{"compound": "trigonal Ga3AlN2P2", "space_group": "P3m1", "method": "DFT (PBEsol)", "remark": "doubtful", "basal-plane ρe-ph at 300 K [micro-ohm cm]": 48.62, "c-axis ρe-ph at 300 K [micro-ohm cm]": 73.94, "dimensionless electron–phonon coupling λel-ph": 0.204, "average distance an electron travels between collisions at 300 K [nm]": 22.79}
{"compound": "trigonal Mg2Y3Al", "space_group": "P-3m1", "system": "using the Mg2Y3In cell parameters", "method": "DFT (PBEsol)", "basal-plane ρe-ph at 300 K [micro-ohm cm]": 51.77, "c-axis ρe-ph at 300 K [micro-ohm cm]": 53.14, "dimensionless electron–phonon coupling λel-ph": 0.368, "average distance an electron travels between collisions at 300 K [nm]": 3.487}
{"compound": "hexagonal Zr2GaN", "space_group": "P63/mmc", "system": "using the Ti2GaN cell parameters", "method": "DFT (r2SCAN)", "basal-plane ρe-ph at 300 K [micro-ohm cm]": 20.27, "c-axis ρe-ph at 300 K [micro-ohm cm]": 20.11, "dimensionless electron–phonon coupling λel-ph": 0.343, "average distance an electron travels between collisions at 300 K [nm]": 8.889}
{"compound": "tetragonal YCu4Ga2", "space_group": "I4/mmm", "system": "using the YCu4Al2 cell parameters", "method": "DFT (PBEsol)", "basal-plane ρe-ph at 300 K [micro-ohm cm]": 18.36, "c-axis ρe-ph at 300 K [micro-ohm cm]": 17.29, "dimensionless electron–phonon coupling λel-ph": 0.377, "average distance an electron travels between collisions at 300 K [nm]": 8.216}
{"compound": "CaZrPt2", "space_group": "P4/mmm", "method": "DFT (r2SCAN)", "basal-plane ρe-ph at 300 K [micro-ohm cm]": 16.59, "c-axis ρe-ph at 300 K [micro-ohm cm]": 24.73, "dimensionless electron–phonon coupling λel-ph": 0.417, "average distance an electron travels between collisions at 300 K [nm]": 7.182}
{"compound": "Sc3Pd2Au", "space_group": "P4/mmm", "system": "on the lattice of Sc3Pd2Ni", "method": "DFT (PBEsol)", "basal-plane ρe-ph at 300 K [micro-ohm cm]": 16.74, "c-axis ρe-ph at 300 K [micro-ohm cm]": 24.59, "dimensionless electron–phonon coupling λel-ph": 0.564, "average distance an electron travels between collisions at 300 K [nm]": 4.627}
{"compound": "hexagonal Sc3ZnC", "space_group": "P63/m", "system": "using the Sc3ZnO cell parameters", "method": "DFT (PBEsol)", "basal-plane ρe-ph at 300 K [micro-ohm cm]": 116.4, "c-axis ρe-ph at 300 K [micro-ohm cm]": 61.43, "dimensionless electron–phonon coupling λel-ph": 0.664, "average distance an electron travels between collisions at 300 K [nm]": 2.018}
{"compound": "rhombohedral Nb5W2", "space_group": "R-3m", "method": "DFT (r2SCAN)", "basal-plane ρe-ph at 300 K [micro-ohm cm]": 14.73, "c-axis ρe-ph at 300 K [micro-ohm cm]": 15.57, "dimensionless electron–phonon coupling λel-ph": 0.675, "average distance an electron travels between collisions at 300 K [nm]": 5.077}
{"compound": "tetragonal Ru2Ga3", "space_group": "I4/mmm", "system": "using the Ru2Al3 cell parameters", "method": "DFT (r2SCAN)", "basal-plane ρe-ph at 300 K [micro-ohm cm]": 18.03, "c-axis ρe-ph at 300 K [micro-ohm cm]": 42.35, "dimensionless electron–phonon coupling λel-ph": 0.423, "average distance an electron travels between collisions at 300 K [nm]": 7.225}
{"compound": "tetragonal SrCuGa3", "space_group": "I4mm", "method": "DFT (r2SCAN)", "basal-plane ρe-ph at 300 K [micro-ohm cm]": 11.78, "c-axis ρe-ph at 300 K [micro-ohm cm]": 16.05, "dimensionless electron–phonon coupling λel-ph": 0.440, "average distance an electron travels between collisions at 300 K [nm]": 9.756}
{"compound": "trigonal V6CN2", "space_group": "P312", "system": "using the Ta6CN2 cell parameters", "method": "DFT (r2SCAN)", "remark": "doubtful", "basal-plane ρe-ph at 300 K [micro-ohm cm]": 266.6, "c-axis ρe-ph at 300 K [micro-ohm cm]": 128.0, "dimensionless electron–phonon coupling λel-ph": 1.219, "average distance an electron travels between collisions at 300 K [nm]": 0.903}
{"compound": "tetragonal Pd3Al", "space_group": "P4/mbm", "method": "DFT (PBEsol)", "basal-plane ρe-ph at 300 K [micro-ohm cm]": 12.76, "c-axis ρe-ph at 300 K [micro-ohm cm]": 11.40, "dimensionless electron–phonon coupling λel-ph": 0.225, "average distance an electron travels between collisions at 300 K [nm]": 12.42}
{"compound": "tetragonal ZrTi2CuO", "space_group": "I4/mcm", "system": "using the ZrTi2PdO cell parameters", "method": "DFT (PBEsol)", "basal-plane ρe-ph at 300 K [micro-ohm cm]": 84.73, "c-axis ρe-ph at 300 K [micro-ohm cm]": 61.47, "dimensionless electron–phonon coupling λel-ph": 0.467, "average distance an electron travels between collisions at 300 K [nm]": 2.270}
{"compound": "hexagonal Ba2NiAuAs2", "space_group": "P-6m2", "method": "DFT (r2SCAN)", "basal-plane ρe-ph at 300 K [micro-ohm cm]": 20.30, "dimensionless electron–phonon coupling λel-ph": 0.247, "average distance an electron travels between collisions at 300 K [nm]": 12.25}
{"compound": "Hf2Zr3NbN6", "space_group": "P-62m", "method": "DFT (r2SCAN)", "basal-plane ρe-ph at 300 K [micro-ohm cm]": 56.86, "c-axis ρe-ph at 300 K [micro-ohm cm]": 11.17, "dimensionless electron–phonon coupling λel-ph": 0.482, "average distance an electron travels between collisions at 300 K [nm]": 5.733}
{"compound": "tetragonal La2CdAl7", "space_group": "P4mm", "method": "DFT (r2SCAN)", "basal-plane ρe-ph at 300 K [micro-ohm cm]": 33.79, "c-axis ρe-ph at 300 K [micro-ohm cm]": 42.61, "dimensionless electron–phonon coupling λel-ph": 0.472, "average distance an electron travels between collisions at 300 K [nm]": 5.290}
{"compound": "Pt4AuCu", "space_group": "P4/mmm", "method": "DFT (r2SCAN)", "basal-plane ρe-ph at 300 K [micro-ohm cm]": 12.42, "c-axis ρe-ph at 300 K [micro-ohm cm]": 15.42, "dimensionless electron–phonon coupling λel-ph": 0.435, "average distance an electron travels between collisions at 300 K [nm]": 6.821}
{"compound": "tetragonal La4SnP", "space_group": "P4/mmm", "method": "DFT (r2SCAN)", "basal-plane ρe-ph at 300 K [micro-ohm cm]": 45.81, "c-axis ρe-ph at 300 K [micro-ohm cm]": 53.63, "dimensionless electron–phonon coupling λel-ph": 0.301, "average distance an electron travels between collisions at 300 K [nm]": 5.356}
{"compound": "tetragonal LaPdIrGe2", "space_group": "I-4m2", "system": "using the LaCoIrGe2 cell parameters", "method": "DFT (r2SCAN)", "basal-plane ρe-ph at 300 K [micro-ohm cm]": 59.56, "c-axis ρe-ph at 300 K [micro-ohm cm]": 43.80, "dimensionless electron–phonon coupling λel-ph": 0.624, "average distance an electron travels between collisions at 300 K [nm]": 3.779}
{"compound": "tetragonal SrMg2Ag4", "space_group": "I4/mmm", "method": "DFT (r2SCAN)", "basal-plane ρe-ph at 300 K [micro-ohm cm]": 11.04, "c-axis ρe-ph at 300 K [micro-ohm cm]": 10.73, "dimensionless electron–phonon coupling λel-ph": 0.276, "average distance an electron travels between collisions at 300 K [nm]": 14.66}
{"compound": "tetragonal TiPtNiZn", "space_group": "I-4m2", "method": "DFT (PBEsol)", "remark": "doubtful", "basal-plane ρe-ph at 300 K [micro-ohm cm]": 47.84, "c-axis ρe-ph at 300 K [micro-ohm cm]": 59.88, "dimensionless electron–phonon coupling λel-ph": 0.113, "average distance an electron travels between collisions at 300 K [nm]": 13.40}
{"compound": "trigonal TaVN", "space_group": "P-3m1", "system": "using the TaNbN cell parameters", "method": "DFT (PBEsol)", "basal-plane ρe-ph at 300 K [micro-ohm cm]": 26.43, "c-axis ρe-ph at 300 K [micro-ohm cm]": 28.11, "dimensionless electron–phonon coupling λel-ph": 0.444, "average distance an electron travels between collisions at 300 K [nm]": 4.754}
{"compound": "trigonal La3Sb2Te", "space_group": "P-3m1", "method": "DFT (r2SCAN)", "basal-plane ρe-ph at 300 K [micro-ohm cm]": 24.98, "c-axis ρe-ph at 300 K [micro-ohm cm]": 27.56, "dimensionless electron–phonon coupling λel-ph": 0.199, "average distance an electron travels between collisions at 300 K [nm]": 11.39}
{"compound": "rhombohedral Li2BaMg2Si2", "space_group": "R-3m", "method": "DFT (PBEsol)", "remark": "doubtful", "basal-plane ρe-ph at 300 K [micro-ohm cm]": 68.24, "c-axis ρe-ph at 300 K [micro-ohm cm]": 73.39, "dimensionless electron–phonon coupling λel-ph": 0.147, "average distance an electron travels between collisions at 300 K [nm]": 12.29}
{"compound": "hexagonal YTiB4", "space_group": "P6/mmm", "method": "DFT (r2SCAN)", "basal-plane ρe-ph at 300 K [micro-ohm cm]": 7.282, "c-axis ρe-ph at 300 K [micro-ohm cm]": 11.00, "dimensionless electron–phonon coupling λel-ph": 0.269, "average distance an electron travels between collisions at 300 K [nm]": 15.36}
{"compound": "hexagonal Ru3Ir", "space_group": "P-6m2", "method": "DFT (PBEsol)", "basal-plane ρe-ph at 300 K [micro-ohm cm]": 7.020, "c-axis ρe-ph at 300 K [micro-ohm cm]": 8.269, "dimensionless electron–phonon coupling λel-ph": 0.396, "average distance an electron travels between collisions at 300 K [nm]": 7.856}
{"compound": "trigonal CaLaCu2As2", "space_group": "P-3m1", "method": "DFT (r2SCAN)", "basal-plane ρe-ph at 300 K [micro-ohm cm]": 51.99, "c-axis ρe-ph at 300 K [micro-ohm cm]": 287.9, "dimensionless electron–phonon coupling λel-ph": 0.405, "average distance an electron travels between collisions at 300 K [nm]": 4.206}
{"compound": "tetragonal NbAuAl", "space_group": "I4mm", "method": "DFT (r2SCAN)", "basal-plane ρe-ph at 300 K [micro-ohm cm]": 31.42, "c-axis ρe-ph at 300 K [micro-ohm cm]": 78.69, "dimensionless electron–phonon coupling λel-ph": 0.722, "average distance an electron travels between collisions at 300 K [nm]": 4.610}
{"compound": "rhombohedral Ag3Al", "space_group": "R-3m", "method": "DFT (PBEsol)", "basal-plane ρe-ph at 300 K [micro-ohm cm]": 5.285, "c-axis ρe-ph at 300 K [micro-ohm cm]": 4.742, "dimensionless electron–phonon coupling λel-ph": 0.257, "average distance an electron travels between collisions at 300 K [nm]": 23.74, "lab value": "Ag3Al (P4332): resistivity = 36.4 μΩ cm (298 K)"}
{"compound": "tetragonal CaAu2Ge2", "space_group": "I4/mmm", "system": "using the CaPd2Ge2 cell parameters", "method": "DFT (r2SCAN)", "basal-plane ρe-ph at 300 K [micro-ohm cm]": 19.54, "c-axis ρe-ph at 300 K [micro-ohm cm]": 11.05, "dimensionless electron–phonon coupling λel-ph": 0.463, "average distance an electron travels between collisions at 300 K [nm]": 9.594}
{"compound": "tetragonal RuAl5", "space_group": "I4/mcm", "system": "using the CoAl5 cell parameters", "method": "DFT (PBEsol)", "basal-plane ρe-ph at 300 K [micro-ohm cm]": 31.12, "c-axis ρe-ph at 300 K [micro-ohm cm]": 34.89, "dimensionless electron–phonon coupling λel-ph": 0.416, "average distance an electron travels between collisions at 300 K [nm]": 5.684}
{"compound": "trigonal In3P2As", "space_group": "P-3m1", "system": "-1% [0001] uniaxial strain", "method": "DFT (PBEsol)", "basal-plane ρe-ph at 300 K [micro-ohm cm]": 28.86, "c-axis ρe-ph at 300 K [micro-ohm cm]": 26.86, "dimensionless electron–phonon coupling λel-ph": 0.862, "average distance an electron travels between collisions at 300 K [nm]": 4.086}